DFT results

Within r2SCAN + spin-orbit coupling, Ni10MgCa in Pmmm, #47 is found to have a μ_orb of Ca (spins ∥ a) of -0.002 Bohr magnetons and an orbital contribution to the Ca magnetic moment with spins oriented along the c axis of -0.001 Bohr magnetons. Within HSE06 hybrid DFT, interstitial H in rock-salt PbTe in Fm-3m is found to have a trap level E_t − E_v (+1/−1) of 0.80 eV and a trap depth E_c − E_t (+1/−1) of 0.35 eV. Within r2SCAN+U, RuCoCa2O6 in P-1, #2 is found to have an effective mass of electrons in the [101] direction of 0.53 m_e, an electron effective mass m_e* at 4° to [10−1] of 4.6 m_e and an effective mass of electrons (4° from the normal to the a–c plane) of 22 m_e. Within r2SCAN meta-GGA, RuNiSrAs2 in I-4m2, #119 is found to have a T_Curie of 64 K, a T_MFA of 92 K and a paramagnetic Curie temperature θ_p of 92 K. Within r2SCAN meta-GGA, TaN on AlGaSb2(110) is found to have a specific interfacial energy of 0.57 J/m2. Within r2SCAN meta-GGA, the 197Au Mössbauer spectrum of Zn5AuAg in P4/mmm, #123 is found to have an electric quadrupole splitting at the gold nucleus of -1.33 mm/s, a gold electric field gradient (V_zz) of -12.6 ×10²¹ V/m² and an Au-site field-gradient asymmetry parameter of 0.00. SnNpK2Cl8 in P2/m, #10 was studied in HSE06 hybrid DFT, where its calculated VBM–CBM gap equals 1.9 eV. Within r2SCAN with HSE06 band edges, Mn_Ga in zincblende GaAs in F-43m, #216 (at the chemical potential limit most favorable to the defect) is found to have an E_f(q = 0, E_F = E_VBM) of 1.03 eV and an E_f(q = -1, E_F = E_VBM) of 1.28 eV. Ba5Sb2OSe in P4/mmm, #123 was studied in HSE06 + spin-orbit coupling, where its relaxation-time-normalized electrical conductivity of the undoped crystal at 600 K equals 0.00034 ×10¹⁸ per Ω m s and its relaxation-time-normalized electrical conductivity of the undoped crystal at 900 K equals 0.012 ×10¹⁸ per Ω m s. Within r2SCAN with hybrid band edges, a Ti0.9Be0.1O1.9/GaN gate stack (remark: a learned potential made the glass; this method failed a lab check: barrier for electrons) is found to have a conduction band offset (CBO, Ti0.9Be0.1O1.9 relative to GaN) of 0.712 eV. In4AgPt2 in R-3m, #166 was studied in r2SCAN meta-GGA, where its platinum electric field gradient (V_zz) equals -12.2 ×10²¹ V/m² and its Pt-site field-gradient asymmetry parameter equals 0.00. C(110) (Fd-3m) on BiSe2(100) (C2/m) was studied in r2SCAN+rVV10 with HSE06 band edges, where its valence band offset of C with respect to BiSe2 equals -1.39 eV and its conduction band offset of C with respect to BiSe2 equals 3.22 eV. Within r2SCAN + spin-orbit coupling, FeAsO4 in Imma, #74 is found to have a magnetocrystalline anisotropy K of 0.033 MJ/m³ and a magnetocrystalline anisotropy energy of 0.016 meV per magnetic atom. Within r2SCAN + spin-orbit coupling, Ti6MoCo5 in Cmmm is found to have a magnetocrystalline anisotropy K of 0.014 MJ/m³ and a magnetocrystalline anisotropy energy of 0.0028 meV per magnetic atom. Within r2SCAN with HSE06 band edges, Rb_i in Be2RbP3O10 in C2/c, #15 (at the chemical potential limit most favorable to the defect) (remark: further charges may be stable) is found to have an E_f(q = +1, E_F = E_VBM) of -1.59 eV. Within r2SCAN meta-GGA, the 197Au Mössbauer spectrum of AuCuY in P-6m2, #187 is found to have an electric quadrupole splitting at the gold nucleus of 3.46 mm/s, a gold electric field gradient (V_zz) of 32.6 ×10²¹ V/m² and an Au-site field-gradient asymmetry parameter of 0.00.